DFT (PBEsol) gives BaCaBiBr (space group R-3m) (-4.5% uniaxial strain along [1-100]) a mean atomic volume of 37.7 A^3/atom.
DFT (PBEsol) predicts that orthorhombic InRuLa3 (space group Fmmm) has a mean atomic volume of 27.2 A^3/atom.